First-principles data

LDA predicts that cubic V3Pt [Pm-3m] has an electronic DOS in a window of about ±0.2 eV centered on the Fermi energy of 1.480 states/eV per atom and a mean Fermi speed of 2.925 10⁵ m/s. r2SCAN-L predicts that tetragonal Ca2Ag [I4/mmm] has an electronic DOS in a window of about ±0.2 eV centered on the Fermi energy of 0.922 states/eV per atom and a mean Fermi speed of 4.281 10⁵ m/s. GGA-PBEsol gives tetragonal RaCr2Bi2 [I4/mmm] (remark: not the ground state) an electronic DOS in a window of about ±0.2 eV centered on the Fermi energy of 0.612 states/eV per atom, a spin polarization near EF of 87.20 %, a largest atomic spin magnetic moment of 3.657 Bohr magnetons and an orbital moment of the most magnetic element of 0.028 Bohr magnetons. r2SCAN+SOC gives tetragonal Ti6CoPt [I4/mmm] (+2% biaxial strain in the (001) plane, other dimensions held) (remark: doubtful: the average over energy may be far from the value at the Fermi level itself, and can even change the other way) an electronic DOS in a window of about ±0.2 eV centered on the Fermi energy of 1.234 states/eV per atom. r²SCAN predicts that orthorhombic HfNb2P [Cmcm] (at 15 GPa) has an electronic DOS in a window of about ±0.2 eV centered on the Fermi energy of 0.411 states/eV per atom. r2SCAN+rVV10 gives hexagonal LaAu [P6_3/mmc] an electronic DOS in a window of about ±0.2 eV centered on the Fermi energy of 1.023 states/eV per atom and a mean Fermi speed of 2.596 10⁵ m/s. GGA-PBEsol predicts that rhombohedral Li2CaAg2As2 [R-3m] (+0.75% uniaxial strain along [0001]) has an electronic DOS in a window of about ±0.2 eV centered on the Fermi energy of 0.135 states/eV per atom, a strain energy of 0.207 meV atom⁻¹ and a uniaxial stress σ (positive in tension) of 0.606 GPa. vdW-DF-cx gives tetragonal Ni5AlSe2 [I4/mmm] (+2.25% biaxial strain in the (001) plane, other dimensions held) an electronic DOS in a window of about ±0.2 eV centered on the Fermi energy of 0.609 states/eV per atom. WC gives monoclinic In5N2Sb3 [Cm] an electronic DOS in a window of about ±0.2 eV centered on the Fermi energy of 0.144 states/eV per atom. GGA-PBEsol gives cubic CoTa [Pm-3m] (remark: not the ground state) an electronic DOS in a window of about ±0.2 eV centered on the Fermi energy of 1.231 states/eV per atom, a mean Fermi speed of 2.527 10⁵ m/s, a spin polarization near EF of -8.20 % and a largest atomic spin magnetic moment of 1.298 Bohr magnetons. r²SCAN gives tetragonal TiNb2CoCu6 [P4mm] an electronic DOS in a window of about ±0.2 eV centered on the Fermi energy of 0.760 states/eV per atom. GGA-PBEsol gives tetragonal RhCo4Ga5 [P4/mmm] (+1% uniaxial strain along [001], other dimensions held) an electronic DOS in a window of about ±0.2 eV centered on the Fermi energy of 0.566 states/eV per atom, a spin polarization near EF of 22.47 %, a largest atomic spin magnetic moment of 0.199 Bohr magnetons, a strain energy of 1.112 meV atom⁻¹ and a uniaxial stress σ (positive in tension) of 2.639 GPa. LDA predicts that trigonal Sc2GeTe [P3m1] has an electronic DOS in a window of about ±0.2 eV centered on the Fermi energy of 0.513 states/eV per atom. MS-PBEl predicts that orthorhombic WMn2B4 [Immm] (+4.5% biaxial strain in the (010) plane) has an electronic DOS in a window of about ±0.2 eV centered on the Fermi energy of 0.333 states/eV per atom, a spin polarization near EF of -25.25 % and a largest atomic spin magnetic moment of 2.122 Bohr magnetons. SCAN+rVV10 gives In2ZnSiO4 [C2/m] (+4.5% biaxial strain in the (001) plane) an electronic DOS in a window of about ±0.2 eV centered on the Fermi energy of 0.039 states/eV per atom. LDA predicts that rhombohedral CoPd5 [R32] (at 3 GPa) has an electronic DOS in a window of about ±0.2 eV centered on the Fermi energy of 1.339 states/eV per atom, a spin polarization near EF of -57.76 % and a largest atomic spin magnetic moment of 2.054 Bohr magnetons.